Simulation summary

HSE predicts that the complex formed by a substitutional Zn impurity and a substitutional Zn impurity in c-silicon (lowest-energy configuration for each charge state) has a relaxation volume (charge -2, Fermi level at the valence band top) of 7.4 Å³, a relaxation volume (charge -2, Fermi level at the conduction band bottom) of 13.1 Å³, a slope of the formation energy with tensile biaxial strain in the (001) plane (charge -2, Fermi level at the valence band top) of -57 meV/%, a slope of the formation energy with tensile strain under uniaxial stress along [110] (charge -2, Fermi level at the valence band top, minimum over orientations) of -75 meV/% and a slope of the formation energy with tensile strain under uniaxial stress along [110] (charge -2, Fermi level at the valence band top, maximum over orientations) of 21 meV/%.
r²SCAN predicts that the complex formed by a C atom occupying an O lattice site and a Ga atom occupying a Zr lattice site in monoclinic zirconium oxide (space group P21/c, monoclinic) (lowest-energy configuration for each charge state) (remark: not checked against measurements) has a relaxation volume (charge +1, Fermi level at the valence band top) of 0.0 Å³, a relaxation volume (charge +1, Fermi level at the conduction band bottom) of 0.1 Å³, a slope of the formation energy with tensile biaxial strain in the (001) plane (charge +1, Fermi level at the valence band top) of -143 meV/% and a slope of the formation energy with tensile strain under uniaxial stress along [100] (charge +1, Fermi level at the valence band top) of -86 meV/%.